DFT results

Formula, Symmetry, Case, Theory, Remark, Defect formation energy at the valence band maximum (q = -1) [eV]
Bi2ZnZrO6, "R3, rhombohedral", "Pb_Bi defect, 3a site, fractional coordinates 0, 0, 0, growth limit where the defect forms most readily", r²SCAN with HSE06 band edges, further charges may be stable, 2.01